DFT results

We ran TM on a neutral vacancy on the Al sublattice in Ca₂LaAlN (No. 123) (30-atom cell) and found that its electronic density of states near the Fermi level (within about 0.4 eV) is 0.650 states/eV per atom.
We ran HSE06 on Ni₃PtO₈ (No. 164) and found that its electron effective mass m* is 0.92 m0.
We ran SOGGA on a neutral P vacancy (site 3 of 3) in TaNb7As3P5 (C2) (32-atom cell, from the pure elements) (remark: doubtful: it includes the strain energy of another functional's geometry) and found that its defect formation energy is 5.03 eV.
When substitutional Li (14-fold site) in omega-Ti (11.1% Li) is calculated with r2SCAN-L, the electronic density of states near the Fermi level (within about 0.4 eV) is 1.161 states/eV per atom.
We ran HSE06 on an Al-for-Si substitution (site 3 of 4) in ordered Sn₀.₀₆₂₅Si₀.₄₃₇₅Ge₀.₅ (No. 115) (1 in 14) and found that its computed maximum gap around the Fermi energy is 0.386 eV and its computed E_gap (HOMO-LUMO) is 0.000 eV.
We ran Hartree-Fock on a neutral Cr-on-Co antisite in Mg₂CrCo₃S₈ (No. 166) (28-atom cell) (remark: not the ground state) and found that its total spin moment per cell is 9 Bohr magnetons and its largest atomic spin magnetic moment is 3.132 Bohr magnetons.
We ran r2SCAN on MnAl (No. 221) and found that its electronic density of states near the Fermi level (within about 0.4 eV) is 0.512 states/eV per atom, its spin polarization near the Fermi level is -37.35 % and its largest atomic spin magnetic moment is 3.331 Bohr magnetons. Experiment gives MnAl (τ, P4/mmm) an ordered moment of 1.94 μB (for Mn).
When a neutral vacancy on the Sc sublattice (14-fold site) in Sc₆PtSn₂ (No. 157) (27-atom cell, from the pure elements) is calculated with MACE-MPA-0 (machine-learned potential), the defect formation energy is 1.81 eV.
When the BaLa₂SnO₆(001) surface (No. 14) (4.4 Å film) is calculated with HSE06, the ⟨dNN⟩ is 2.136 Å, the slab thickness between the outermost nuclei is 3.683 Å and the closest atom–atom distance is 2.037 Å.
When the ordered In₀.₄Ga₀.₆Sb(100) surface (No. 119) (8.9 Å film) is calculated with PBEsol, the VBM depth below vacuum is 4.49 eV.
When the Pd₂AgCu₃(101) surface (No. 123) (11.4 Å film) is calculated with PBEsol, the electronic density of states near the Fermi level (within about 0.2 eV) is 0.314 states/eV per atom.
We ran r2SCAN+rVV10 on the AuCu₃Al₂(001) surface (No. 141) (17.2 Å film) and found that its electronic density of states near the Fermi level (within about 0.2 eV) is 0.279 states/eV per atom.
We ran mBEEF on a (110)-oriented film of Al₂Se₃ (about 7 Å thick, with S for the outermost Se) and found that its VBM depth below vacuum is 7.06 eV.
When the LaScCu₄(10-10) surface (No. 191) (14.6 Å film) is calculated with HSE06, the electronic density of states near the Fermi level (within about 0.2 eV) is 0.494 states/eV per atom.
We ran HISS on Cs₂SrSn₂Se₄ (No. 12) and found that its computed Eg (direct) is 1.445 eV and its directional harmonic mean hole mass ⟨1/mh*⟩⁻¹ is 0.583 m0.
When Y substituting for Ag in AgAlO2 (Pna21) (1 in 8) is calculated with r2SCAN, the a is 5.410 Å, the b lattice parameter is 7.164 Å, the lattice constant c is 5.319 Å, the mean distance between the dopant and its 4 nearest neighbours is 2.289 Å and the relative change in volume per atom is 1.110 %.